Calculated properties

Compound	Case	Method	Remark	ΔE<sub>sw</sub> (switching barrier) [meV per formula unit]
HfO<sub>2</sub> in the polar orthorhombic Pca2_1 phase	(111) film at +1% biaxial strain, lowest unconstrained path found for polarization reversal in 32 formula units	LDA	not checked against measurements	59.1